| crystal | case | theory | remark | result |
|---|---|---|---|---|
| W(110)-(2×1)-O (0.5 ML, threefold hollow sites) | reaction MoCl5 → MoCl4* + Cl* at a full inhibitor layer of (dimethylamino)trimethylsilane (bound by SiMe3(NMe2) → SiC3H9* + C2H6N*; 1.2 per nm²), less one molecule per cell,, 1.70 nm² surface unit cell | rev-vdW-DF2//r²SCAN+rVV10 | not checked against measurements; from a constrained structure, not a true saddle | ΔETS (vs. separated reactants) -2.49 eV; activation energy from the adsorbed state 0.61 eV |
| amorphous HfO₂ surface with an OH density of 6.7 nm⁻² | reaction O-[C4H12NSi]* + Hf(OiPr)4 → O-Hf(OiPr)3* + [C4H12NSi]OiPr (Hf(OiPr)4 = tetraisopropoxohafnium) at a full inhibitor layer of bis(dimethylamino)dimethylsilane (bound by SiMe2(NMe2)2 + H* → SiC4H12N* + C2H7N; 1.7 per nm²), 1.19 nm² surface unit cell | HSE06-D3(BJ)//r²SCAN+rVV10 | not checked against measurements; one patch of a glass that a learned potential made | ΔETS (vs. separated reactants) 1.06 eV; energy of the adsorbed products relative to the separated reactants -0.91 eV; ΔE, separated reactants → separated products -0.32 eV |